[r2SCAN] Al3Zr5 in I4/mcm, No. 140, -2.25% uniaxial strain parallel to [001]: avg. transverse strain ε_T = 0.520 %
[PBEsol] Zn2SiO4 in I-42d, -2% uniaxial strain along [001]: avg. transverse strain ε_T = 0.802 %
[r2SCAN] AlIn5N4P2 in P3m1, No. 156, +2% uniaxial strain parallel to [11-20]: avg. transverse strain ε_T = -0.623 %
[PBEsol] Ni12Fe3Mn in P4/mmm, No. 123, +1% uniaxial strain parallel to [110]: avg. transverse strain ε_T = -0.273 %